Calculated properties

According to LDA, 1T-TiSe2 [P-3m1] (remark: doubtful) has a mean Fermi velocity of 4.269 10⁵ m/s.
According to r²SCAN, WMoP2As2 [Cm] (+1% biaxial strain in the (100) plane) has a lattice constant a of 11.41 Å, a lattice constant b of 3.263 Å, a lattice constant c of 5.214 Å, a density of 8.411 g/cm³, a mean distance to the nearest neighbour of 2.363 Å and a shortest distance from As to its first shell of neighbours of 2.291 Å.
At the GFN1-xTB (tight binding) level, SnGeSi10 [Cm] (+2.4% biaxial strain in the (001) plane, other dimensions held) shows an energy relative to the unstrained cell of 14.45 meV/atom and a mean in-plane stress, positive in tension of 3.909 GPa.
At the EAM (force field) level, Co1 Fe2 Ni4 Pt1 [Pmm2] (+1.5% [010] uniaxial strain) shows an energy relative to the unstrained cell of 0.701 meV/atom and a uniaxial stress, positive in tension of 1.358 GPa.